First-principles data

- cesium gadolinium zinc selenide (CsGdZnSe₃) (space group Cmcm): r2SCAN+rVV10 magnetic moment 0.00 Bohr magnetons per atom
- zincblende MgS: r2SCAN+rVV10 theoretical electronic band gap 4.11 eV